Simulation summary

crystal & symmetry & case & method & result \\
\hline
chalcopyrite ZnSiP2 & I-42d, #122 & Ni dopant on a Zn site, 1 of 8 replaced & r²SCAN & lattice constant a 5.361 angstrom; cell parameter along the c axis 10.39 angstrom; mean dopant-site bond length (CN = 4) 2.250 angstrom; volume change per atom -1.091 % \\
SrPbSe2 & R-3m & - & r²SCAN & lattice constant a 4.410 angstrom; cell parameter along the c axis 21.66 angstrom \\